Calculated properties

VS2 [Imma, No. 74]
functional: PBE+D3(BJ)
lattice constant a: 4.614 Å
length of lattice vector b: 7.178 Å
unit-cell parameter c: 10.39 Å
density: 2.220 g/cc
mean nearest-neighbour (NN) spacing: 2.209 Å
minimum V–neighbor distance d_min: 2.167 Å

LaYO3 [P3m1, No. 156], [0001] axis strained uniaxially by +1.5%
functional: GW (G0W0@PBE)
computed band gap Eg: 5.72 eV

FeCoAl2 [Fm-3m, No. 225]
functional: EAM (force field)
vL (polycrystal): 5.734 km s⁻¹
polycrystalline shear wave velocity: 2.723 km s⁻¹
Debye temperature derived from elastic moduli: 386.2 K

TlF [F-43m, No. 216]
functional: DFT (PBEsol)
remark: doubtful
mh* (harmonic average over directions): 1.434 mₑ

ZrN [P6_3/mmc, No. 194], -0.8% equibiaxial strain in (0001)
functional: WC
electronic density of states near the Fermi level (within about 0.2 eV): 0.271 states/eV per atom

NaLiAs2F12 [R-3m, No. 166]
functional: PBE0@PBE
computed band gap Eg: 8.08 eV

rhombohedral perovskite RbGeI3
functional: PET-OMat-S (machine-learned potential)
remark: without LO-TO splitting
highest Γ-point phonon frequency: 149 1/cm

CaMg9Co2 [P6/mmm, No. 191], [1-100] axis strained uniaxially by -0.8%
functional: DFT (PBEsol)
mean lateral strain ε_lat: 0.314 %

HgZnBr4, ultrathin sheet
functional: DFT (PBE)
computed lowest direct bandgap: 2.184 eV

GeSi2N4 [Pm]
functional: PBE+D3
electron band mass: 0.56 mₑ

Pb6O [P-31c], -3% biaxial strain in the (0001) plane, other dimensions held
functional: PW91
electronic density of states near the Fermi level (within about 0.4 eV): 0.431 states/eV per atom

CoCu [C2/m, No. 12], C2/m configuration
functional: EAM (force field)
atomic volume: 11.5 Å^3/atom